Q: What does r2SCAN+rVV10 with HSE06 band edges give for the cubic Li3Sb(110)/rock-salt NaI(100) interface, coincidence cell 2?
A: The VBO (Li3Sb relative to NaI) is 3.05 eV and the CBO (Li3Sb relative to NaI) is -0.389 eV.

Task: estimate the r2SCAN+rVV10 with HSE06 band edges result for the trigonal Pr2O3(0001)/cubic GaAs(111)B interface (remark: 4f levels left out).
Answer: VBO (Pr2O3 relative to GaAs) -2.16 eV and CBO (Pr2O3 relative to GaAs) 1.73 eV

Task: estimate the r2SCAN+rVV10 with HSE06 band edges result for the cubic SrTe(100)/trigonal BaMg2Bi2(10-11) interface.
Answer: VBO (SrTe relative to BaMg2Bi2) -1.58 eV and CBO (SrTe relative to BaMg2Bi2) 0.0460 eV

Task: estimate the r2SCAN+rVV10 with HSE06 band edges result for the trigonal MgBr2(0001)/cubic KHgF3(100) interface.
Answer: VBO (MgBr2 relative to KHgF3) -2.00 eV and CBO (MgBr2 relative to KHgF3) 1.29 eV

Task: estimate the r2SCAN+rVV10 with HSE06 band edges result for Ia-3 In2O3(100) on P3221 SiO2(10-11), fit 2.
Answer: VBO (In2O3 relative to SiO2) 2.46 eV and CBO (In2O3 relative to SiO2) -2.80 eV

Task: estimate the r2SCAN+rVV10 with HSE06 band edges result for the orthorhombic SiS2(010)/cubic Cu3NbS4(100) interface.
Answer: VBO (SiS2 relative to Cu3NbS4) -1.75 eV and CBO (SiS2 relative to Cu3NbS4) -0.452 eV

Q: What does r2SCAN+rVV10 with HSE06 band edges give for P4/nmm WO3(001) on P4/nmm SnO(001)?
A: The VBO (WO3 relative to SnO) is -2.00 eV and the CBO (WO3 relative to SnO) is -0.579 eV.

Q: What does r2SCAN+rVV10 with HSE06 band edges give for the cubic NaCl(100)/tetragonal LaCuOS(001) interface, coincidence cell 2?
A: The VBO (NaCl relative to LaCuOS) is -3.52 eV and the CBO (NaCl relative to LaCuOS) is 0.311 eV.

Q: What does r2SCAN+rVV10 with HSE06 band edges give for the cubic BeS(110)/hexagonal GaN(10-10) interface?
A: The VBO (BeS relative to GaN) is 0.229 eV and the CBO (BeS relative to GaN) is 1.11 eV.

Q: What does r2SCAN+rVV10 with HSE06 band edges give for the orthorhombic NdGaO3(110)/hexagonal GaN(10-10) interface (remark: 4f levels left out)?
A: The VBO (NdGaO3 relative to GaN) is -1.47 eV and the CBO (NdGaO3 relative to GaN) is 1.01 eV.

Q: What does r2SCAN+rVV10 with HSE06 band edges give for the tetragonal BiOCl(001)/monoclinic As2Te3(001) interface, coincidence cell 2?
A: The VBO (BiOCl relative to As2Te3) is -3.23 eV and the CBO (BiOCl relative to As2Te3) is -0.537 eV.

Q: What does r2SCAN+rVV10 with HSE06 band edges give for the cubic BaO(100)/cubic Cu3TaSe4(100) interface?
A: The VBO (BaO relative to Cu3TaSe4) is 0.0447 eV and the CBO (BaO relative to Cu3TaSe4) is 0.877 eV.

Task: estimate the r2SCAN+rVV10 with HSE06 band edges result for the orthorhombic V2MoO8(010)/orthorhombic Ta3N5(001) interface.
Answer: VBO (V2MoO8 relative to Ta3N5) -1.44 eV and CBO (V2MoO8 relative to Ta3N5) -1.72 eV

Q: What does r2SCAN+rVV10 with HSE06 band edges give for the cubic CaO(100)/orthorhombic Sr2PdO3(001) interface?
A: The VBO (CaO relative to Sr2PdO3) is -0.827 eV and the CBO (CaO relative to Sr2PdO3) is 2.45 eV.

Task: estimate the r2SCAN+rVV10 with HSE06 band edges result for the fluorite CaF2(110)/PuBr3-type DyCl3(010) interface, coincidence cell 2 (remark: 4f levels left out).
Answer: VBO (CaF2 relative to DyCl3) -0.468 eV and CBO (CaF2 relative to DyCl3) 4.24 eV

Q: What does r2SCAN+rVV10 with HSE06 band edges give for the cubic RbCaF3(100)/defect chalcopyrite ZnIn2Te4(001) interface, coincidence cell 2?
A: The VBO (RbCaF3 relative to ZnIn2Te4) is -4.80 eV and the CBO (RbCaF3 relative to ZnIn2Te4) is 2.47 eV.

Task: estimate the r2SCAN+rVV10 with HSE06 band edges result for the orthorhombic ZnSiN2(010)/4H SiC(11-20) interface.
Answer: VBO (ZnSiN2 relative to SiC) -1.56 eV and CBO (ZnSiN2 relative to SiC) 0.183 eV

Q: What does r2SCAN+rVV10 with HSE06 band edges give for P-3m1 Nd2O2Se(0001) on R-3c Al2O3(0001) (remark: 4f levels left out)?
A: The VBO (Nd2O2Se relative to Al2O3) is 1.82 eV and the CBO (Nd2O2Se relative to Al2O3) is -3.40 eV.

Q: What does r2SCAN+rVV10 with HSE06 band edges give for the antifluorite Na2O(111)/orthorhombic Ta3N5(001) interface?
A: The VBO (Na2O relative to Ta3N5) is -2.15 eV and the CBO (Na2O relative to Ta3N5) is -0.793 eV.

Q: What does r2SCAN+rVV10 with HSE06 band edges give for the TiO2(101) (I41/amd)/monoclinic Cu2GeS3(010) interface?
A: The VBO (TiO2 relative to Cu2GeS3) is -2.82 eV and the CBO (TiO2 relative to Cu2GeS3) is -0.459 eV.

Q: What does r2SCAN+rVV10 with HSE06 band edges give for the tetragonal ZnSiAs2(110)/cubic CuCl(110) interface?
A: The VBO (ZnSiAs2 relative to CuCl) is 0.699 eV and the CBO (ZnSiAs2 relative to CuCl) is 0.0294 eV.

Task: estimate the r2SCAN+rVV10 with HSE06 band edges result for the trigonal SiO2(01-11)/orthorhombic ScAlN2(010) [wurtzite (10-10)] interface, coincidence cell 3.
Answer: VBO (SiO2 relative to ScAlN2) -3.17 eV and CBO (SiO2 relative to ScAlN2) 0.488 eV

Q: What does r2SCAN+rVV10 with HSE06 band edges give for the cubic SrTiO3(100)/orthorhombic BaTiO3(100) interface?
A: The VBO (SrTiO3 relative to BaTiO3) is 0.0893 eV and the CBO (SrTiO3 relative to BaTiO3) is -0.0905 eV.
Experimentally, the interface of SrTiO3 with BaTiO3 has a valence band offset of 0 eV (in size).

Q: What does r2SCAN+rVV10 with HSE06 band edges give for the spinel ZnRh2O4(100)/orthorhombic Zn2SnO4(001) [spinel (100)] interface?
A: The VBO (ZnRh2O4 relative to Zn2SnO4) is 0.226 eV and the CBO (ZnRh2O4 relative to Zn2SnO4) is 0.344 eV.